| Compound | Symmetry | Case | Functional | Remark | Result |
|---|---|---|---|---|---|
| MgSbSe<sub>2</sub>I | C2/m | ε_[100] = +1.6%, uniaxial | HISS | - | computed smallest direct gap 2.223 eV |
| Ga<sub>2</sub>AlNAs<sub>2</sub> | Cm | - | HSE06 | doubtful | computed smallest direct gap 0.388 eV |
| ordered Cd<sub>0.6</sub>Mg<sub>0.4</sub>S | I-4m2 | - | HSE06 | - | computed smallest direct gap 2.901 eV |
| CsK<sub>2</sub>Br<sub>3</sub> | Immm | - | LDA | - | computed smallest direct gap 3.904 eV |
| cubic Cs<sub>2</sub>NaAlF<sub>6</sub> | Fm-3m | +2% (001) biaxial strain | HSE06 | - | computed smallest direct gap 8.921 eV; energy relative to the unstrained cell 1.250 meV/atom; mean in-plane stress, positive in tension 0.617 GPa |
| AgTlI2 | I4/mcm | at 3 GPa | MS2 | - | computed smallest direct gap 1.353 eV |
| SiSe<sub>2</sub> (silicon(IV) selenide) | Ibam | P = 8 GPa | GW (G0W0 from HSE06) | - | computed smallest direct gap 2.627 eV |
| AuIrS2 | R-3m | +2% uniaxial strain along [0001] | HSE06 | - | computed smallest direct gap 2.465 eV; energy relative to the unstrained cell 6.128 meV/atom; uniaxial stress, positive in tension 5.097 GPa |